Computed values

Calculations on Vac_Cu in NdCuS2 (#14) with r2SCAN with HSE06 band edges (remark: 4f levels left out) yield a (0/−) charge transition level above the VBM of 0.03 eV and a (0/−) charge transition level below the CBM of 2.04 eV.